NaTl<sub>3</sub>Se<sub>4</sub> in I422, No. 97 by DD-RSH-CAM with spin-orbit coupling => computed energy gap 1.7 eV